crystal & theory & remark & length of the breaking Mo-Cl bond in the transition state [Å] & rigid-slab imaginary frequency at the first-order saddle point, given as a positive number [cm^-1] & transition-state net Bader charge of the adsorbate [e] & ZPVE correction to the forward barrier height [eV] \\
\hline
the reaction Mo(OH)Cl* → Mo(OH)* + Cl* on Mo/N-terminated β-Mo2N(001) & rev-vdW-DF2 & - & 3.10 & 70 & -0.49 & -0.06 \\
reaction MoCp2Cl* → MoCp2* + Cl* on Mo(110) & rev-vdW-DF2 & the barrier may be far too high, as the path may not begin at the reactant's lowest pose & 3.03 & 146 & -1.39 & 0.08 \\
*MoO2Cl2 → *MoO2Cl + *Cl on t-MoSi2(112) (tetragonal phase, Si-terminated) & rev-vdW-DF2 & - & 3.00 & 48 & -2.75 & -0.02 \\